Calculated properties

compound & space group & case & functional & total spin moment m$_s$ of the cell [μB] & maximum local spin moment [μB] \\
\hline
ScGa2Al3N6 & Cm & neutral N vacancy (site 3 of 6), 36-atom cell & RPBE & 1 & 0.310 \\
rhodochrosite (manganous carbonate) & - & F$_\text{i}^{0}$, cell size N$_{atoms}$ = 40 & PBE+U & 1 & 4.706 \\